Computed values

uncovered W(110) surface, reaction RuO4 → RuO3* + O* (dissociative adsorption), 1.13 nm² simulation cell
functional: r2SCAN+rVV10
remark: a structure isn't fully relaxed; other bonds change too; the saddle covers only a later part of the step
d(Ru–O) at the TS (bond cleaved): 2.61 Å
lower bound on the imaginary frequency of the transition state: 148 cm^-1

model native oxide of Mo: a-MoO3, 4.1 OH nm⁻², reaction Ru(tmm)(CO)3 → Ru(tmm)(CO)2* + CO (Ru(tmm)(CO)3 = tricarbonyl(trimethylenemethane)ruthenium), 1.46 nm² periodic slab model
functional: r2SCAN+rVV10
remark: its electronic state is in doubt; may be too low, as electrons probably enter the slab's coarsely sampled conduction band; one patch of a glass that a learned potential made
Ru–O separation at the saddle point for the bond that forms: 2.40 Å
dTS(Ru–C) of the bond cleaved in the reaction: 2.63 Å
lower bound on the imaginary frequency of the transition state: 118 cm^-1

β-Si3N4(0001) with 6.0 OH/nm² and 6.0 NH/nm², reaction RuCpEt(CO)2 → Ru(C5H5)Et(CO)* + CO (RuCpEt(CO)2 = dicarbonyl(cyclopentadienyl)(ethyl)ruthenium), 1.50 nm² periodic slab model
functional: r2SCAN+rVV10
remark: the slab has a lower form
Ru–O separation at the saddle point for the bond that forms: 2.50 Å
dTS(Ru–C) of the bond cleaved in the reaction: 2.54 Å
lower bound on the imaginary frequency of the transition state: 99 cm^-1

non-crystalline TiO2 with 4.1 surface OH groups per square nanometer, reaction Ru(cymene)(chd) → Ru(cymene)* + chd (Ru(cymene)(chd) = (1,3-cyclohexadiene)(p-cymene)ruthenium), 1.46 nm² periodic slab model
functional: r2SCAN+rVV10
remark: one patch of a glass that a learned potential made; the saddle covers only part of the step
Ru–O separation at the saddle point for the bond that forms: 2.12 Å
smallest of the 4 scissile ruthenium–carbon bond distances at the transition state: 2.71 Å
longest of the 4 scissile Ru–C bond lengths in the TS geometry: 4.19 Å
lower bound on the imaginary frequency of the transition state: 70 cm^-1

(0001) surface of ruthenium carrying 1.0 O per nm² on the terrace, etch step *RuO + *O → RuO2(g) (the Ru is an adatom, and takes O from the terrace), in-plane supercell area: 1.01 nm2
functional: r2SCAN+rVV10
remark: a structure isn't fully relaxed; the saddle may be that of another motion
ruthenium-oxygen distance in the transition-state geometry, for the bond that forms: 2.42 Å
Ru–O separation at the saddle point (shortest of 3 bonds broken in the reaction): 2.01 Å
length of the longest of 3 scissile Ru-O bonds in the transition-state geometry: 2.16 Å
lower bound on the imaginary frequency of the transition state: 100 cm^-1

a-Si2N2O with mixed termination (1.7 NH2 + 3.4 OH + 3.4 NH per nm²), reaction Ru(tmm)(CO)3 → Ru(tmm)(CO)2* + CO (Ru(tmm)(CO)3 = tricarbonyl(trimethylenemethane)ruthenium), 1.18 nm² periodic slab model
functional: r2SCAN+rVV10
remark: one patch of a glass that a learned potential made; the slab has a lower form
Ru–O separation at the saddle point for the bond that forms: 2.64 Å
dTS(Ru–C) of the bond cleaved in the reaction: 2.59 Å
lower bound on the imaginary frequency of the transition state: 122 cm^-1

amorphous Al2O3 with 7.2 OH per nm², reaction Ru(tmm)(CO)3 → Ru(tmm)(CO)2* + CO (Ru(tmm)(CO)3 = tricarbonyl(trimethylenemethane)ruthenium), 1.11 nm² cell
functional: r2SCAN+rVV10
remark: one patch of a glass that a learned potential made; the slab has a lower form
Ru–O separation at the saddle point for the bond that forms: 2.60 Å
dTS(Ru–C) of the bond cleaved in the reaction: 2.59 Å
lower bound on the imaginary frequency of the transition state: 115 cm^-1

amorphous SiO2 slab terminated by 4.1 F per nm², reaction RuO4 → RuO4* (with its Ru=O added across a bond of the surface's Si, which opens), 1.45 nm² periodic slab model
functional: r2SCAN+rVV10
remark: an unconfirmed saddle; one patch of a glass that a learned potential made; the slab has a lower form
Ru–O separation at the saddle point for the bond that forms: 2.04 Å
O–Si separation at the saddle point for the bond that forms: 1.68 Å
dTS(O–Si) of the bond cleaved in the reaction: 2.20 Å
lower bound on the imaginary frequency of the transition state: 25 cm^-1